Simulation summary

HSE gives Rb2SnP2 (space group Ibam) a theoretical band gap of 2.08 eV. HSE gives LiYbBi (space group P6_3mc) a theoretical band gap of 0.26 eV. HSE predicts that RuSbAs (space group P2_1/c) has a theoretical band gap of 0.73 eV. HSE predicts that LaYGeCl2 (space group P3m1) has a theoretical band gap of 0.61 eV. HSE gives RbFeP2O7 (space group P21/c) a theoretical band gap of 4.03 eV. r2SCAN+U gives CuCr(PO4)2 (space group P2_1/m) a theoretical band gap of 0.48 eV. HSE predicts that Cs3Pr2ErTe6 (space group C2/m) (remark: 4f levels left out) has a theoretical band gap of 1.89 eV. HSE predicts that La6AgTe8 (space group R-3) has a theoretical band gap of 0.00 eV. r²SCAN gives Zr3TaCr8 (space group R3m) a theoretical band gap of 0.00 eV. r²SCAN gives In5Bi (space group Cmmm) a theoretical band gap of 0.00 eV. HSE predicts that Rb3BaNi2F9 (space group P-3m1) has a theoretical band gap of 6.43 eV. HSE predicts that InCrCl6 (space group C2) has a theoretical band gap of 4.20 eV.